First-principles data

Compound & Space group & System & Theory & Remark & Energy of formation [eV] \\
\hline
Sn2Al3ZnCa3 & #157 & neutral zinc self-interstitial, 27-atom cell, from the pure elements & AM05 & doubtful: it includes the strain energy of another functional's geometry & 1.39 \\
ordered Sn0.0625Ge0.75Si0.1875 & #6 & neutral vacancy on the silicon sublattice (site 1 of 3), 32-atom cell, from the pure elements & DFT (r2SCAN) & - & 2.67 \\
Hf3S2Se3Te & #8 & neutral antisite tellurium on the sulfur sublattice (site 2 of 2), 27-atom cell, from the pure elements & rVV10 & - & 1.49 \\
Pb3SnS3Se & Cm & neutral Pb vacancy (site 6 of 6), 48-atom cell, from the pure elements & optB88-vdW & - & 2.13 \\
Ti2PbBaO6 & #38 & neutral vacancy on the titanium sublattice, 30-atom cell, from the pure elements & DFT (r2SCAN) & - & 13.63 \\
ordered Ga0.125Al0.875Sb & #8 & neutral vacancy on the antimony sublattice (site 4 of 8), 32-atom cell, from the pure elements & OFR2 & doubtful: it includes the strain energy of another functional's geometry & 3.42 \\
Mg2V2O7 & C2/c & neutral O vacancy (site 3 of 4), 44-atom cell, from the pure elements & DFT-PBEsol & - & 5.83 \\
Hg6SSe5 & Cm & neutral Se vacancy (site 4 of 5), 24-atom cell, from the pure elements & DFT-PBEsol & - & 1.46 \\
Mn2N & #162 & neutral vacancy on the manganese sublattice, 27-atom cell, Mn-rich & hybrid DFT (HSE06) & doubtful: it includes the strain energy of another functional's geometry & 0.34 \\
Zn4Hg2STe5 & #8 & neutral vacancy on the zinc sublattice (site 4 of 4), 36-atom cell, from the pure elements & PET-MAD-S 1.6 (machine-learned potential) & - & 2.45 \\
Zn9Cu2Ca & #191 & neutral vacancy on the copper sublattice, 36-atom cell, from the pure elements & DFT (r2SCAN) & - & 0.80 \\
In2La4O & #139 & neutral vacancy on the oxygen sublattice, 35-atom cell, from the pure elements & DFT-PBEsol & - & 6.08 \\
Sn2Zn3Ni2 & #194 & neutral vacancy on the zinc sublattice (9-fold site), 42-atom cell, from the pure elements & hybrid DFT (HSE06) & doubtful: it includes the strain energy of another functional's geometry & 1.05 \\
MoTa3Si2C6 & #156 & neutral antisite silicon on the molybdenum sublattice, 48-atom cell, from the pure elements & hybrid DFT (HSE06) & doubtful: it includes the strain energy of another functional's geometry & -0.54 \\
AcOCl & #129 & neutral vacancy on the actinium sublattice, 24-atom cell, from the pure elements & r2SCAN-L & - & 13.48 \\
W14TaZr & #65 & neutral vacancy on the tungsten sublattice (site 3 of 6), 32-atom cell, from the pure elements & DFT (r2SCAN) & - & 3.33 \\
Ga5RuSc & #123 & neutral interstitial oxygen atom, 28-atom cell, from the pure elements & vdW-DF-cx & doubtful: it includes the strain energy of another functional's geometry & -2.48 \\
InAgGeO4 & #82 & neutral antisite silver on the germanium sublattice, 28-atom cell, from the pure elements & DFT (r2SCAN) & - & 7.44 \\
ZrV4W & F-43m & neutral V vacancy, 24-atom cell, from the pure elements & hybrid DFT (HSE06) & doubtful: it includes the strain energy of another functional's geometry & 2.81 \\
In2Ni6C & #123 & neutral interstitial nitrogen atom, 36-atom cell, from the pure elements & r2SCAN+rVV10 & doubtful: the cell's symmetry or starting geometry may have kept it from a lower structure & 2.03 \\
In2S & #166 & neutral indium self-interstitial, 24-atom cell, In-rich & DFT (LDA) & doubtful: it includes the strain energy of another functional's geometry & 0.56 \\
ordered ScTa0.5Nb0.5O4 & #5 & neutral vacancy on the scandium sublattice (site 1 of 2), 24-atom cell, from the pure elements & SevenNet-l3i5 (machine-learned potential) & - & 12.99 \\
ZnCu2RuSc4 & #166 & neutral vacancy on the scandium sublattice (next to 4 Cu, 3 Ru, 6 Sc and 1 Zn), 32-atom cell, from the pure elements & r2SCAN+rVV10 & - & 3.19 \\
NbMo2Se6 & - & neutral Nb-on-Mo antisite (site 2 of 2) in a sheet, 27-atom cell, from the pure elements & DFT (r2SCAN) & - & -0.58 \\